- GdCl2 (No. 13): r2SCAN+rVV10 formation energy from the elements -2.30 eV atom⁻¹
- Na2S3 (No. 63): r2SCAN+rVV10 formation energy from the elements -0.76 eV atom⁻¹; vs measured: Na2S3 (phase not stated): formation enthalpy -103.4 kcal/mol (298 K)
- Lu3InSe6 (P21/m): r2SCAN+rVV10 formation energy from the elements -1.69 eV atom⁻¹
- ScCl (R-3m): DFT-r2SCAN formation energy from the elements -1.68 eV atom⁻¹
- primitive tetragonal LuRh4B4: DFT-PBE formation energy from the elements -0.57 eV atom⁻¹
- Hg7Mn3F20 (R-3m): r2SCAN+U formation energy from the elements -2.01 eV atom⁻¹
- Rb2TiTeS2 (Cmcm): HSEsol formation energy from the elements -1.41 eV atom⁻¹
- K2MgMnF6 (No. 123): r2SCAN+U formation energy from the elements -3.30 eV atom⁻¹
- Y8Ge3I8 (P-1): r2SCAN+rVV10 formation energy from the elements -1.36 eV atom⁻¹
- La2IrSi (P-3m1): DFT-PBE formation energy from the elements -0.66 eV atom⁻¹
- KAs2Te (No. 11): r2SCAN+rVV10 formation energy from the elements -0.52 eV atom⁻¹
- ScAsO4 (No. 88): DFT-r2SCAN formation energy from the elements -2.46 eV atom⁻¹
- Bi2ScO4Br (No. 123): vdW-DF-cx formation energy from the elements -2.00 eV atom⁻¹
- Sr2NiOsO6 (No. 87): r2SCAN+U formation energy from the elements -2.16 eV atom⁻¹
- ordered Cs0.2Rb0.8F (No. 12): DFT-r2SCAN formation energy from the elements -2.82 eV atom⁻¹
- Ni4Al3Si (No. 229): DFT-r2SCAN formation energy from the elements -0.61 eV atom⁻¹